Calculated properties

At the r2SCAN+D3(BJ) level, LuFClI (R3m) (remark: doubtful) shows a harmonic average of the effective mass of holes over crystal directions of 0.614 m0.
At the vdW-DF-cx level, La1 Pt1 Si1 (I4_1md) (-0.5% biaxial strain in the (001) plane) shows a density of states N(E) averaged over approximately EF ± 0.2 eV of 0.637 states/eV per atom, an E_strain of 0.546 meV per atom and a half-trace of the in-plane stress tensor (compression negative) of -0.776 GPa.